| crystal | case | method | remark | ²⁷Al isotropic hyperfine coupling constant [MHz] | ²⁷Al anisotropic hyperfine constant b (A∥ = a + 2b) [MHz] |
|---|---|---|---|---|---|
| alpha-Al2O3 | carbon at the oxygen position paired with nitrogen at the oxygen position (C_O–N_O), charge 0, spin 1/2, about C1 symmetry, nucleus: Al with 5 O at 1.87 to 2.00 Å and 1 C at 2.04 Å, 2.04 Å from the atom with the most spin | DD-PBE0 on HSE06 geometries | the isotropic part lacks core polarization | 41.6 | 6.32 |